DFT results

| formula | symmetry | system | method | remark | result |
|---|---|---|---|---|---|
| Ta(CH₃)₃Cl₂* + AlH(CH₃)₂* → Ta(CH₃)₃Cl* + AlH(CH₃)₂Cl* on Al₃Ta(110) (Al termination) | - | - | harmonic transition-state theory on optB88-vdW//rev-vdW-DF2 | the same calculation in rev-vdW-DF2 missed its lab check on barriers; an adsorbed state has a lower form, perhaps behind a barrier; DFT didn't follow the whole path | log10 of the site-normalized forward rate constant in s⁻¹ at unit coverages, 200 °C 7.0; log10 of the site-normalized forward rate constant in s⁻¹ at unit coverages, 300 °C 8.0; log10 of the site-normalized forward rate constant in s⁻¹ at unit coverages, 400 °C 8.7 |
| a-InGaZnO₄ obtained at a quenching rate of 270 K ps⁻¹ | - | O atom (bonded to 2 In and 1 Ga; 2.83 Å from the defect) at interstitial H (charge -1; as H on metal; nearest metals Zn at 1.7 Å, In at 1.8 Å, Zn at 2.9 Å, Ga at 3.2 Å and In at 3.4 Å) | r2SCAN meta-GGA | not checked against measurements; a learned potential made the glass; usually not the lowest form at this charge; includes a lasting rearrangement of the glass; without the cell's charged background, about 0.2 eV higher per unit of positive charge; with the core hole its sign may differ | ΔE_B(O 1s, initial state) with respect to the pristine-film O average -0.15 eV; defect-induced initial-state shift in the O 1s binding energy of the same atom -0.36 eV |
| amorphous SiO₂ network | - | reaction Si-O + HF → Si-F + H-O of one molecule with one Si-O bond, at one 1.63 Å bond picked as typical, with the attacked Si bonded to 4 O, and the leaving O to 2 Si at an angle of 128° to the bond, before the molecule comes | r²SCAN+rVV10 | a learned potential made the glass | net atomic charge on the attacked Si (Bader) 3.26 e; QTAIM charge of the leaving O atom -1.64 e |
| NiSi2 | Fm-3m | free-standing 0.62 nm thick (111) film, 6 atomic layers, both faces Si-terminated and cut 0.78 Å above the next Ni layer, with 8 N atoms/nm² adsorbed in an ordered layer on the top face | PBEsol on rescaled r²SCAN geometries | - | DOS at E_F per conductor atom 0.271 states/(eV atom) |
| substitutional gold on an tantalum site in a-TaN | - | mean over sites | r2SCAN meta-GGA | a learned potential made the glass | net Bader charge of Au -0.54 e; QTAIM atomic volume of Au 19.6 Å³; m_Au 0.0 μ_B; distance from Au to its nearest neighbor 2.32 angstrom |
| amorphous In-Ga-Zn-O (In:Ga:Zn = 5:1:3) | - | In atom (neighbours O at 2.13, 2.23, 2.24, 2.25, 2.26 and 2.29 Å; nearest metal Ga at 3.34 Å; 2.57 Å from the defect) at interstitial H (charge +1; as a hydroxyl; nearest metals In at 2.6 Å, Zn at 2.6 Å, In at 2.6 Å, In at 2.6 Å and In at 2.7 Å) | LAK on r²SCAN geometries | such values missed their lab check, which had only other elements; a learned potential made the glass | QCC C_Q for In-115 128 MHz; quadrupole asymmetry parameter η 0.19 |
| Cu adatom (single) on Cu(111), top layer Cu_3Pb in composition | - | - | transition-state theory on RPBE with r²SCAN+rVV10's prefactor | not checked against measurements; the added element's arrangement is assumed; the prefactor is assumed, and may be tenfold off | rate constant k_ex(25 °C) per path for exchange with a surface atom 0.28 s⁻¹; rate constant k_ex(100 °C) per path for exchange with a surface atom 110 s⁻¹; rate constant k_ex(250 °C) per path for exchange with a surface atom 100000 s⁻¹; rate constant k_ex(400 °C) per path for exchange with a surface atom 4.6e+06 s⁻¹ |
| pristine NiAl(110) | - | Si atom (bonded to 2 N and 2 C) of intact adsorbed SiMe2(NMe2)2, coverage 1.08 per nm² | PBEsol ΔSCF on r²SCAN+rVV10 geometries | its lab check passed, but had no case like this; the hole is probably overscreened in this small cell | Si 2p3/2 BE (vs. E_F, one-point calibration to experiment) 102.14 eV |
| aqueous cleavage of the Si-O bond of Si(OH)-O at a corner of the cube Si8O12, whose other corners bear H (a cluster model of SiO2) by HF | - | 3 further explicit waters, etchant at 1 mol/L, associative path | LC-ωPBE-D3(BJ)/SMD//B3LYP-D4 | this method missed its lab check | maximum Gibbs energy rise from the reactants or any minimum to a later transition state at 25 °C 62.0 kJ mol⁻¹; log₁₀(k_TST/s⁻¹) per bond (25 °C, [etchant] = 1 M) 1.9 |
| interstitial F in amorphous In-Ga-Zn-O with an In:Ga:Zn atomic ratio of 1:4:1 | - | at a site where it rests at charge -1 as a fluoride ion, with F bonded to Ga at 1.95 Å, In at 2.33 Å, In at 2.38 Å, Fermi level at the conduction band minimum, against ½F2 | HSE06 (relaxed in HSE06) | a learned potential made the glass; not checked against measurements; one site in one model | defect formation energy, q = -1 -3.76 eV |
| electron-attachment-induced fragmentation of vapor-phase SiHBrI into SiHI⁻ and neutral Br | - | - | B2GP-PLYP-D3(BJ)//ωB97X-D3(BJ) | not checked against measurements | thermochemical threshold E_th(0 K) 1.23 eV |
| freestanding 1T-PtS₂ monolayer with one K adatom | - | - | HSE06 hybrid DFT | not checked against measurements | binding energy of the free neutral atom to the sheet (positive if bound) 2.03 eV |
| antiparallel-stacked SnS₂ bilayer in the AbC AcB configuration | - | under a vertical pressure of 8 GPa, sites lettered from the bottom, anions in capitals | DFT-LDA | not checked against measurements | vacuum-aligned VBM (upper-side vacuum) -6.361 eV; conduction band edge with respect to the vacuum level above the slab -5.413 eV |
| CH adlayer on the Si-terminated RhSi(011) surface (MnP-type structure, axes b < a < c) | - | 1.58 nm² cell | optB88-vdW//rev-vdW-DF2 | not checked against measurements; the surface itself rearranges | integral formation energy per adsorbate at 2.5 nm⁻², CH₄(g)/H₂(g) references 1.92 eV; integral formation energy per adsorbate at 5.1 nm⁻², CH₄(g)/H₂(g) references 1.86 eV; integral formation energy per adsorbate at 7.6 nm⁻², CH₄(g)/H₂(g) references 1.83 eV; integral formation energy per adsorbate at 10.1 nm⁻², CH₄(g)/H₂(g) references 1.93 eV; integral formation energy per adsorbate at 10.7 nm⁻², CH₄(g)/H₂(g) references 1.95 eV; integral formation energy per adsorbate at 11.4 nm⁻², CH₄(g)/H₂(g) references 2.00 eV |
| Si(100)-(2×1), with one Cl on each dimer atom | - | C atom (bonded to 3 H and N; one of 2 alike) of intact adsorbed 1,3-dimethylimidazol-2-ylidene, coverage 0.85 per nm² | PBEsol ΔSCF on r²SCAN+rVV10 geometries | a bond of the surface opens | C 1s binding energy (referenced to the vacuum level of the adsorbate-free surface, calibrated to one measured line) 291.20 eV |
| intermediate in the gas-phase ligand metathesis HfF₄ + AlCl₃ → HfClF₃ + AlCl₂F | - | singlet, with both the old and the new bonds | PW6B95-D3(BJ)//ωB97X-D3(BJ) | not checked against measurements | ΔH_298 with respect to the isolated reactants -130.6 kJ mol⁻¹ |
| clean (110) facet of W | - | tetrakis(dimethylamido)hafnium adsorbed on a full inhibitor layer of 1-hexyne (bound by BuCCH → C6H9* + ½ H2; 5.4 per nm²), 1.48 nm² cell | r²SCAN+rVV10 | not checked against measurements | molecular E_ads, negative for exothermic adsorption -0.66 eV |
| breakdown of NH₂NH already adsorbed on iridium (111) into NH₂* and NH* | - | - | rev-vdW-DF2 | this method missed its lab check | reaction barrier measured from the adsorbed reactant 0.65 eV |
| a free-standing (001) film of 3 cation layers cut from polar orthorhombic (Pca21) HfO2 | - | polar axis c, bare | one-shot HSE06 on r²SCAN+rVV10 orbitals and geometries | not checked against measurements; includes the effect of the field from its faces' net charge; it may have no barrier to the lower form; only metastable | surface excess energy per unit area relative to the parent crystal, averaged over both sides 2.276 J/m²; energy difference E − E_m (m: bulk monoclinic P21/c phase) 1312.6 meV per cation |
| the gas-phase dissociative ionization e⁻ + RuH2(CO)2 → RuH2(CO) + CO⁺ + 2 e⁻ | - | - | r²SCAN-D4//ωB97X-D3(BJ) | not checked against measurements | thermochemical threshold E_th(0 K) 15.75 eV |
| single Pt atom on unsupported pristine trigonal-prismatic (1H) monolayer MoS₂ at 2% equibiaxial tensile strain | - | - | rev-vdW-DF2 on r²SCAN+rVV10 geometries | the same calculation in r2SCAN+rVV10 missed its lab check | maximum binding energy over all sites, relative to the free atom (positive = bound) 3.23 eV; relative energy of the permeation transition state (reference: isolated atom) 0.02 eV |
| transition state of the gas-phase reaction Al(CH3CH(CH3)O)(CH3)2 + Si(OH)(OSiH3)3 → Al(OSi(OSiH3)3)(CH3CH(CH3)O)(CH3) + CH4 | - | singlet path; second reactant: a molecular model of a lone silanol; surface modeled: silica | ωB97X-D3(BJ) | - | bond-forming H···C distance 1.52 angstrom; Mayer bond order between the bond-forming H and C atoms 0.37 |
| GaN | - | Sc_{Ga} center | DD-RSH-CAM | - | shortest Sc–N separation, defect charge 0 2.03 angstrom; Sc dopant offset from the lattice site at q = 0 0.04 angstrom |
| H at an interstitial site in amorphous In-Sn oxide (In:Sn = 9:1 at. ratio) | - | 153-atom sample no. 5 | HSE06 (relaxed in HSE06) | a learned potential made the glass; the activation energy is too high, to judge by measurements | long-range diffusion barrier relative to the most stable site, q = +1 1.08 eV |
| W₅Si₃ with an amorphous structure | - | melt-quenched, atoms at rest | PBEsol + Kubo-Greenwood | the same calculation in r2SCAN missed its lab check on glasses; a learned potential made the glass | residual electrical resistivity 165 μΩ-cm |
| monoclinic ZrO₂ | - | Al_{Zr} center, charge -1, atom: O with 1 Al at 2.04 Å and 3 Zr at 2.14 to 2.29 Å, 2.0 Å from the defect | HSE06 ΔSCF on r²SCAN geometries | such values missed their lab check | O 1s XPS chemical shift vs. the equivalent site in the defect-free crystal -0.47 eV; O 1s BE shift referenced to the mean over O sites in the pristine host -0.22 eV |
| reaction Ta(N(CH3)2)4(NH2)* → Ta(HN(CH3)2)(N(CH3)2)3(NH)* on N-terminated ε-TaN(10-11) | - | - | r²SCAN+rVV10//rev-vdW-DF2 | the same calculation in rev-vdW-DF2 missed its lab check | reaction barrier measured from the adsorbed reactant 1.13 eV |
| isolated neutral Se–Hf diatomic system | - | lowest electronic state found, relative to the separate atoms | scalar-relativistic PBE0 | not checked against measurements | energy relative to the separated atoms at R = 0.35 Å 8423.9 eV; energy relative to the separated atoms at R = 0.4 Å 5712.4 eV; energy relative to the separated atoms at R = 0.45 Å 4013.5 eV; energy relative to the separated atoms at R = 0.5 Å 2888.3 eV; energy relative to the separated atoms at R = 0.6 Å 1525.3 eV; energy relative to the separated atoms at R = 0.7 Å 840.4 eV |
| gas-phase dissociative ionization e⁻ + Hf(NHMe)(OMe)3 → Hf(OMe)3⁺ + NHMe + 2 e⁻ | - | - | PBE0-D3(BJ)//ωB97X-D3(BJ) | not checked against measurements | thermochemical threshold E_th(0 K) 9.97 eV |
| amorphous In-Ga-Zn-O (In:Ga:Zn = 1:1:2) | - | O atom (neighbours Ga at 1.84 Å (which has 4 O), Zn at 1.86 Å (3 O), Zn at 1.95 Å (4 O); 3.68 Å from the defect) at an O vacancy holding one H (charge 0; as H on metal; the missing O was bonded to 1 In, 1 Ga and 2 Zn; nearest metals Ga at 1.8 Å, Zn at 2.3 Å, In at 2.5 Å, Zn at 2.5 Å and Ga at 3.4 Å) | HSE06 on r²SCAN geometries | not checked against measurements; a learned potential made the glass; this form is never the stable one in HSE06 | contact hyperfine parameter for O-17 -37.4 MHz; ¹⁷O hyperfine tensor eigenvalue closest to zero -23.4 MHz; intermediate-magnitude principal value of the ¹⁷O hyperfine tensor -23.6 MHz; largest-magnitude principal value of the ¹⁷O hyperfine tensor -65.2 MHz |
| amorphous In-Ga-Zn-O (In:Ga:Zn = 1:2:1) | - | O atom (bonded to 1 In and 2 Ga; 2.04 Å from the defect) at interstitial H (charge +1; as a hydroxyl; nearest metals Ga at 2.5 Å, In at 2.7 Å, Zn at 2.7 Å, In at 2.9 Å and Ga at 2.9 Å) | r2SCAN meta-GGA | such values missed their lab check; a learned potential made the glass | C_Q(¹⁷O) 3.48 MHz; quadrupole asymmetry parameter η 0.07 |
| the reaction CH3C(CH2)C(CH2)(CH3)O* → CH3C(CH)C(CH2)(CH3)O* + H* on Ru(0001) | - | - | harmonic transition-state theory on rev-vdW-DF2 | this method missed its lab check on barriers | log10 of the forward rate coefficient in s⁻¹ at 200 °C 10.0; log10 of the forward rate coefficient in s⁻¹ at 300 °C 10.5; log10 of the forward rate coefficient in s⁻¹ at 400 °C 10.9; log10(k_rev/s⁻¹) at 300 °C, per site at unit coverages 6.7 |